Compound & System & Theory & Remark & E_vac(with adsorbate) − E_vac(without adsorbate) [eV] \\
\hline
dried amorphous SiO2, with strained, exposed Si and 1.4 free OH per nm² & reacted BCl3 (split into BCl2 (on O) and Cl (on Si)), coverage 0.69 per nm² & r2SCAN on r2SCAN+rVV10 geometries & one small patch, and a learned potential made the glass; the surface is metastable, as it has a lower form; other products may be lower & 0.13 \\